At the r2SCAN+U+rVV10 level, AuCrF7 (P-1) shows a formation energy of -1.95 eV per atom.
At the r2SCAN meta-GGA level, Rh3TaSi (No. 12) shows a formation energy of -0.74 eV per atom.
At the r2SCAN+U level, Ti2VO5 (C2/c) shows a formation energy of -3.04 eV per atom.
At the r2SCAN meta-GGA level, Zn2KPo2 (No. 14) shows a formation energy of -0.53 eV per atom.